Simulation summary

Q: What does r2SCAN+rVV10 give for RbSn4S8 in C2/m?
A: The color coordinate L* is 48, the a* (CIELAB colour) is -1, the yellowness (b*) is -8 and the chroma (C*_ab) is 8.

Task: estimate the r2SCAN+rVV10 result for Ba3Ge2Bi3 in C2/m.
Answer: color coordinate L* 71, a* (CIELAB colour) 1, yellowness (b*) -3 and chroma (C*_ab) 3

Q: What does DFT (r2SCAN) give for YZrAu6 in Pmm2?
A: The color coordinate L* is 77, the a* (CIELAB colour) is -1, the yellowness (b*) is 9 and the chroma (C*_ab) is 9.

Task: estimate the DFT (r2SCAN) result for CaLaPt8Ga2 in P6/mmm.
Answer: color coordinate L* 81, a* (CIELAB colour) 3, yellowness (b*) 1 and chroma (C*_ab) 3